First-principles data

r2SCAN gives interstitial N at the coincidence interface of B20 CoSi(001) with TiN(001) (lowest-energy site, one solute atom per 0.77 nm², 4:9 surface unit cell match, twist angle 0°, TiN strain -2.4% and -2.4%) (remark: an idealized interface, with no sites tried inside the TiN; the host has moments that may be an artifact; the interface was relaxed in a higher electronic state) a shortest N-Si distance from the solute of 1.76 Å, a shortest N-Co distance from the solute of 1.91 Å, a shortest N-Ti distance from the solute of 1.95 Å, a Bader charge of the N solute of -2.00 e and a Voronoi volume of the N solute of 9.4 Å³.